DFT results

Q: What does r2SCAN meta-GGA give for Li4Zn3O5 [C2]?
A: The calculated density is 4.20 g cm⁻³, the formation energy with respect to competing phases is 38 meV/atom and the cohesive energy of the solid is 3.86 eV/atom.

Q: What does r2SCAN meta-GGA give for YSc₂Te₃ (yttrium scandium telluride) [P6₃/mmc]?
A: The ΔHf is -1.34 eV/atom.

Task: estimate the r2SCAN meta-GGA result for GaPH2I2 [C2221].
Answer: total magnetic moment per atom 0.00 μB/atom

Task: estimate the isotropic Eliashberg theory in PBEsol result for Li2MoAgB4 [P-6m2].
Answer: isotropic Eliashberg Tc 0.7 K

Task: estimate the r2SCAN+D4 result for Hf₂PtSe₄S₂ [P3̄m1].
Answer: total magnetic moment per atom 0.00 μB/atom

Task: estimate the Boltzmann equation in r2SCAN result for NaHoGeO4 [Pnma].
Answer: off-diagonal fraction κOD/κL at 300 K (BTE, r2SCAN) 6 %, mean κ_lat at T = 300 K obtained by solving the phonon Boltzmann equation with r2SCAN force constants 4.61 W/(m K), κL,max/κL,min (r2SCAN, 300 K) 1.6, minimum over directions of the r2SCAN lattice thermal conductivity (LTC) at 300 K 3.68 W/(m K) and r2SCAN average phonon linewidth-to-frequency ratio at 300 K 2.1 %

Q: What does GGA-PBE give for ThIrB [P21/c]?
A: The calculated density is 13.08 g cm⁻³, the formation energy with respect to competing phases is 176 meV/atom, the cohesive energy of the solid is 7.27 eV/atom and the N(EF) is 0.40 per eV per atom.

Q: What does r2SCAN meta-GGA give for Mg4AgAu2Bi [P4/mmm]?
A: The smallest principal value of the phonon-limited resistivity tensor at 300 K is 10.71 μΩ cm, the maximum-to-minimum directional resistivity ratio is 1.94, the phonon-limited resistivity at 77 K from the Ziman formula (r2SCAN) is 2.88 μΩ cm, the r2SCAN relative temperature coefficient of the electron-phonon resistivity, d(ln ρ)/dT, at 300 K is 0.34 % per K, the electron transport lifetime τtr at 300 K (Drude model, r2SCAN) is 7.5 fs and the unscreened plasma frequency ωp from the r²SCAN functional is 7.14 eV.

Q: What does r2SCAN meta-GGA give for Si₁₂O₂₃ [P1]?
A: The ΔHf is -2.94 eV/atom.

Q: What does GGA-PBEsol give for Na2Au3Si [R-3m]?
A: The logarithmically averaged phonon energy ħω_log is 11.5 meV, the clean-limit London penetration depth is 38 nm, the ξ0 (clean limit) is 1382 nm and the λ⟨ω²⟩ is 135 meV².

Q: What does HSE06 hybrid DFT give for KCaCl3 [Pm-3m]?
A: The theoretical smallest direct gap is 6.44 eV.

Q: What does GGA-PBEsol give for Ti2Cu2SiP [P4mm]?
A: The theoretical band gap is 0.00 eV.

Q: What does r2SCAN+rVV10 give for Hg₂TiTe₄ (mercury titanium telluride) [I4̄]?
A: The theoretical smallest direct gap is 0.88 eV.

Q: What does r2SCAN+rVV10 give for CuBC4N4 [P-43m]?
A: The εs is 3.3.

Q: What does at 1064 nm, r2SCAN carried to HSE06's gap by Miller's rule give for KBS₃ [Cc] (wavelength: 1064)?
A: The d_eff (1064 nm, best phase-matching direction) is 0.96 pm/V, the squared phase-matched non-linear coefficient over refractive index cubed at 1064 nm is 0.15 pm²/V², the orientationally averaged second-order non-linear coefficient d for a 1064 nm pump is 3.62 pm/V and the largest second-harmonic d coefficient for all-parallel polarisations at a fundamental wavelength of 1064 nm is 8.81 pm/V.

Q: What does r2SCAN meta-GGA give for CuAl2-type In₂Cu?
A: The ΔHf is -0.03 eV/atom.